Calculated properties

SevenNet-0 (machine-learned potential) run on Ni1 Te2 Zn1 [P-3m1, no. 164] finished: elastic constant C11 = 79.95 GPa, elastic constant C12 = 82.95 GPa, elastic constant C13 = 59.76 GPa, elastic constant C33 = 82.62 GPa, elastic constant C44 = 7.11 GPa
PET-OMAD-S (machine-learned potential) run on C1 N2 Ta3 [C2/m, no. 12], -1% [100] uniaxial strain finished: volume = 10.6 Å³/atom
PBE run on Al1 In1 O3 [R3c, no. 161], biaxially strained by +2.25% in the (0001) plane finished: energy relative to the unstrained cell = 14.14 meV/atom, mean in-plane stress, positive in tension = 9.205 GPa
PBE run on anatase-type zirconium dioxide finished: lowest optical phonon at the zone centre (negative if imaginary) = 132.8 cm⁻¹, mean electronic relative permittivity = 4.438, long-wavelength refractive index (mean over directions) = 2.107, birefringence (extraordinary less ordinary index) = -0.048 [measured: ZrO2 (baddeleyite, P21/c): size of the birefringence = 0.07 (greatest minus least index); ZrO2 (phase not stated): electronic permittivity = 4.8 (from refractive index squared), refractive index = 2.19]
r2SCAN run on W2MoN3 [Amm2], -1% biaxial strain in the (001) plane finished: lattice constant a = 2.849 Å, lattice constant b = 2.833 Å, lattice constant c = 14.99 Å, density = 13.88 g/cm³, mean distance to the nearest neighbour = 2.168 Å, shortest distance from Mo to its first shell of neighbours = 2.181 Å
PBE run on SrZrO2Se [P4/mmm] finished: shear modulus (Hill average) = 59.38 GPa, Young's modulus (Hill average) = 148.8 GPa, elastic constant C11 = 263.3 GPa, elastic constant C12 = 89.57 GPa, elastic constant C13 = 27.43 GPa
MACE-MPA-0 (machine-learned potential) run on Hf1 Nb2 O8 Zr1 [Amm2, no. 38] finished: formation energy = -3.01 eV/atom
mBJ run on Cu7 In1 O4 [C2/m, no. 12], biaxially strained by +3.6% in the (001) plane (remark: doubtful) finished: electron effective mass = 0.57 m_e
MACE-MPA-0 (machine-learned potential) run on Ba2 Ni4 O8 Y1 [Cmmm, no. 65] finished: volume = 13.9 Å³/atom
rSCAN run on Ge1 Mg2 N4 Si1 [Pc, no. 7], +1% [100] uniaxial strain finished: electron effective mass = 0.32 m_e
PET-OMAD-S (machine-learned potential) run on Hg3 Pb3 S3 Se2 Te1 [P31m, no. 157] finished: elastic constant C11 = 43.16 GPa, elastic constant C12 = 21.82 GPa, elastic constant C13 = 12.74 GPa, elastic constant C33 = 42.20 GPa, elastic constant C44 = -17.32 GPa
PBEsol run on K1 Li1 Te2 [P6_3/mmc, no. 194] finished: calculated band gap = 0.00 eV
HSE06@PBE run on HfSnO4 [Cmmm] finished: calculated band gap = 4.18 eV
SevenNet-l3i5 (machine-learned potential) run on Al1 Ga1 In1 N3 [P3m1, no. 156] finished: shear modulus (Hill average) = 74.17 GPa, Young's modulus (Hill average) = 191.8 GPa, elastic constant C11 = 274.9 GPa, elastic constant C12 = 100.3 GPa, elastic constant C13 = 79.95 GPa, elastic constant C33 = 321.4 GPa
LDA run on Ba1 O8 Ti1 V2 [I-4m2, no. 119], pressure: 6 GPa finished: volume = 12.5 Å³/atom
MS2 run on Nb2 S7 Se1 W2 [P3m1, no. 156], +1.5% [1-100] uniaxial strain (remark: doubtful) finished: density of states within about 0.4 eV of the Fermi level = 0.349 states/eV per atom